| formula | system | functional | remark | passivation reaction energy (negative if exothermic) exchanging atoms with F2 molecules (Fermi level at mid-gap of monoclinic HfO2) [eV] | passivation reaction energy (negative if exothermic) from 2 HF, releasing H2 (Fermi level at mid-gap of monoclinic HfO2) [eV] |
|---|---|---|---|---|---|
| an O vacancy with added 2 F near the interface of monoclinic HfO2(001) on amorphous SiO2 | 5.9 Å into the monoclinic HfO2 from interface 1 | r2SCAN | one site in one model; its depth differs with its charge; not checked against measurements | -8.82 | -3.19 |